Compound  Symmetry  Functional  Cell volume per atom [Å^3/atom]
Ti3Cr2N5  Immm  PET-OMat-S (machine-learned potential)  9.3